Simulation summary

According to HSE12s, La4SbTe3 in No. 65 has a theoretical energy gap of 0.00 eV.

According to PBEsol+DMFT, Mn2GaAl in P4/mmm has a theoretical energy gap of 0.00 eV.

According to r2SCAN+rVV10, Ag2CuGa2 in No. 107 has a theoretical energy gap of 0.00 eV.

At the HSE06 hybrid DFT level, Zn3Hg3Se5Te in No. 12 (same cell size and shape as Zn3Sn3Se5Te) shows a theoretical energy gap of 0.00 eV.

At the rev-vdW-DF2 level, BClBrI in No. 11 (+0.5% (010) biaxial strain) shows a theoretical energy gap of 3.14 eV.

At the r2SCANh level, alpha-Mg2C3 (+2% (001) biaxial strain, out-of-plane dimension fixed) shows a theoretical energy gap of 2.39 eV.

At the DFT (PBEsol) level, NbTa2VC3 in No. 160 shows a theoretical energy gap of 0.00 eV.

At the HSE06 hybrid DFT level, MnGe2F6 in P-1 shows a theoretical energy gap of 4.64 eV.